Rb$_4$OBr$_2$ (space group I4/mmm, no. 139) by r²SCAN+rVV10 → specific heat capacity at constant volume c$_V$ (T = 298 K) 0.328 J/(g K)
ZnSr$_2$SbN (space group P2$_1$/m, no. 11) by r²SCAN+rVV10 → specific heat capacity at constant volume c$_V$ (T = 298 K) 0.306 J/(g K)
potassium dithioferrate (space group C2/c, no. 15) by DFT (r2SCAN) → specific heat capacity at constant volume c$_V$ (T = 298 K) 0.574 J/(g K)
MgHfO3 (space group R-3) by DFT (r2SCAN) → specific heat capacity at constant volume c$_V$ (T = 298 K) 0.378 J/(g K)
Al$_2$Cs$_2$Sb$_2$O$_7$ (space group P$\bar{3}$m1, no. 164) by DFT (r2SCAN) → specific heat capacity at constant volume c$_V$ (T = 298 K) 0.367 J/(g K)
InCr(BF4)F2 (space group P1) by r²SCAN+U → specific heat capacity at constant volume c$_V$ (T = 298 K) 0.595 J/(g K)
ZnSc2S4 (space group Fd-3m) by DFT (r2SCAN) → specific heat capacity at constant volume c$_V$ (T = 298 K) 0.554 J/(g K)
In$_2$CaF$_8$ (space group C2/m, no. 12) by DFT (r2SCAN) → specific heat capacity at constant volume c$_V$ (T = 298 K) 0.557 J/(g K)
ZnMn3O7 (space group R-3) by r²SCAN+U → specific heat capacity at constant volume c$_V$ (T = 298 K) 0.560 J/(g K)
alpha-titanium nitride bromide by r²SCAN+rVV10 → specific heat capacity at constant volume c$_V$ (T = 298 K) 0.424 J/(g K)
Ba$_3$BiB$_3$O$_9$ (space group R$\bar{3}$, no. 148) by DFT (r2SCAN) → specific heat capacity at constant volume c$_V$ (T = 298 K) 0.355 J/(g K)
HgNd$_2$O$_4$ (space group C2/m, no. 12) by DFT (r2SCAN) → specific heat capacity at constant volume c$_V$ (T = 298 K) 0.265 J/(g K)
MgSr$_2$Ge$_2$O$_7$ (space group P$\bar{4}$2$_1$m, no. 113) by DFT (r2SCAN) → specific heat capacity at constant volume c$_V$ (T = 298 K) 0.497 J/(g K)
BaGa2O4 (space group Ama2) by DFT (r2SCAN) → specific heat capacity at constant volume c$_V$ (T = 298 K) 0.400 J/(g K)
K3CeY2Se6 (space group C2/m) by r²SCAN+rVV10 → specific heat capacity at constant volume c$_V$ (T = 298 K) 0.318 J/(g K)
UCl₃·6H₂O (space group P2/c, monoclinic) by r²SCAN+rVV10 → specific heat capacity at constant volume c$_V$ (T = 298 K) 0.699 J/(g K)
murdochite-type MnMg$_6$O$_8$ by r²SCAN+U → specific heat capacity at constant volume c$_V$ (T = 298 K) 0.820 J/(g K)
atacamite (tribasic copper chloride) by DFT (r2SCAN) → specific heat capacity at constant volume c$_V$ (T = 298 K) 0.657 J/(g K)
CoAgF$_5$ (space group C2/c, no. 15) by r²SCAN+U → specific heat capacity at constant volume c$_V$ (T = 298 K) 0.569 J/(g K)
Sm3FeAlS7 (space group P63) by DFT (r2SCAN) → specific heat capacity at constant volume c$_V$ (T = 298 K) 0.358 J/(g K)
InNbO3 (space group R-3) by r²SCAN+rVV10 → specific heat capacity at constant volume c$_V$ (T = 298 K) 0.388 J/(g K)
ordered LiGa$_{0.5}$Al$_{0.5}$Se$_2$ (space group I$\bar{4}$, no. 82) by DFT (r2SCAN) → specific heat capacity at constant volume c$_V$ (T = 298 K) 0.421 J/(g K)
NaNi(SO$_4$)F·2H$_2$O (space group P2$_1$/m, no. 11) by r²SCAN+U → specific heat capacity at constant volume c$_V$ (T = 298 K) 0.886 J/(g K)
CH$_3$KN$_2$O (space group Pbca, no. 61) by r²SCAN+rVV10 → specific heat capacity at constant volume c$_V$ (T = 298 K) 0.980 J/(g K)
norbergite-type Fe$_3$BO$_6$ by r²SCAN+U → specific heat capacity at constant volume c$_V$ (T = 298 K) 0.622 J/(g K)
CrLa$_2$O$_2$Se$_2$ (space group P$\bar{1}$, no. 2) by DFT (r2SCAN) → specific heat capacity at constant volume c$_V$ (T = 298 K) 0.302 J/(g K)
Cu2CrS4 (space group I-42m) by r²SCAN+rVV10 → specific heat capacity at constant volume c$_V$ (T = 298 K) 0.493 J/(g K)
O1-nickel dioxide (space group P$\bar{3}$m1, no. 164) by r²SCAN+U+rVV10 → specific heat capacity at constant volume c$_V$ (T = 298 K) 0.529 J/(g K)
HgCd3Te4 (space group I-42m) by r²SCAN+rVV10 → specific heat capacity at constant volume c$_V$ (T = 298 K) 0.186 J/(g K)
ScMgYS$_4$ (space group Imma, no. 74) by DFT (r2SCAN) → specific heat capacity at constant volume c$_V$ (T = 298 K) 0.550 J/(g K)
samarium oxybromide (space group P4/nmm, no. 129) by r²SCAN+rVV10 → specific heat capacity at constant volume c$_V$ (T = 298 K) 0.266 J/(g K)
MgGe$_2$O$_5$ (space group P$\bar{1}$, no. 2) by DFT (r2SCAN) → specific heat capacity at constant volume c$_V$ (T = 298 K) 0.561 J/(g K)